Computed values

fourth transition state in the aqueous cleavage of the Si-N bond of Si(NHSiH3)3-NH2 (a cluster model of silicon nitride) by HF with H3PO4, 3 further explicit waters, etchant at 1 mol/L, its parts already together, associative path; at this point: Si-O breaks by ωB97M-V/SMD//B3LYP-D4 => Si-N Wiberg bond order (bond to the leaving group) 0.48, intrinsic atomic orbital charge on the central Si 1.75 e, intrinsic atomic orbital charge on the leaving N -0.74 e
second intermediate in the aqueous cleavage of the Si-N bond of Si(NH2)2-NH in the ring Si(NH2)2NH(SiH2NH)2 (a cluster model of silicon nitride) by HF, 3 further explicit waters, etchant at 1 mol/L, associative path; at this point: adduct by ωB97M-V/SMD//B3LYP-D4 => Si-N Wiberg bond order (bond to the leaving group) 0.74, intrinsic atomic orbital charge on the central Si 1.76 e, intrinsic atomic orbital charge on the leaving N -1.19 e, Si-F Wiberg bond order (new bond) 0.48
fifth transition state in the aqueous cleavage of the Si-N bond of Si(NH2)2-NH in the ring Si(NH2)2NH(SiH2NH) (a cluster model of silicon nitride) by water (helped by H3PO4), 3 further explicit waters, etchant at 1 mol/L, associative path; at this point: Si-O breaks by ωB97M-V/SMD//B3LYP-D4 => Si-N Wiberg bond order (bond to the leaving group) 0.44, intrinsic atomic orbital charge on the central Si 1.76 e, intrinsic atomic orbital charge on the leaving N -0.96 e